TiWPt$_{2}$Si$_{4}$ (P2/m); r²SCAN; volume: 15 Å³/atom
Zr$_{4}$ZnC$_{2}$Bi (P-6m2), neutral vacant C site, 32-site supercell; r²SCAN+D3(BJ)-ATM; density of states within about 0.4 eV of the Fermi level: 0.541 states/eV per atom
ordered Mg$_{0.4}$Cd$_{0.4}$Hg$_{0.2}$S (Cm); HSE; lattice constant a: 21.32 Å; lattice constant b: 4.113 Å; lattice constant c: 5.781 Å; density: 4.317 g/cm³; mean distance to the nearest neighbour: 2.482 Å; β of the conventional cell: 105.7 °
Sc$_{4}$Pd$_{2}$Ag (R-3m), (0001) facet, slab thickness = 14.8 Å; HSE; density of states within about 0.2 eV of the Fermi level: 0.702 states/eV per atom
Ti$_{5}$Ru$_{2}$C$_{3}$ (R-3m), neutral B at an interstitial site, 40-site supercell; GGA-PBEsol; density of states within about 0.4 eV of the Fermi level: 0.525 states/eV per atom
body-centered cubic gold, (311) facet, slab thickness = 9.3 Å; GGA-PBEsol; surface energy: 1.1 J/m2; vs experiment: Au (Fm-3m): mean surface energy 1.41 J/m² (at melting point, in vacuum, zero creep)
CaYRhPd (F-43m), substitutional Au on the Pd site, substitution level 1/8; OFR2 (remark: doubtful: it includes the strain energy of another functional's geometry); substitution energy: -0.2 eV
NiAs-type PtSn, substitutional W on the Pt site, substitution level 1/16; LDA; density of states within about 0.4 eV of the Fermi level: 0.421 states/eV per atom
In$_{3}$BiTe$_{4}$ (I4/mmm), neutral vacant In site (site 2 of 2), 32-site supercell; HSE; density of states within about 0.4 eV of the Fermi level: 0.361 states/eV per atom
Ti$_{5}$Ge$_{3}$ (P6$_{3}$/mcm), substitutional Au on the Ti site (15-fold site), substitution level 1/20; vdW-DF-cx; density of states within about 0.4 eV of the Fermi level: 0.740 states/eV per atom
IrIn$_{6}$ (P4/mmm), substitutional Ni on the Ir site, substitution level 1/4; SG4; density of states within about 0.4 eV of the Fermi level: 0.490 states/eV per atom
calcium titanium oxide (R-3), (10-11) facet, slab thickness = 8.7 Å; HSE; calculated band gap: 4.9 eV; vs experiment: bulk CaTiO3 (Pnma): band gap 3.62 eV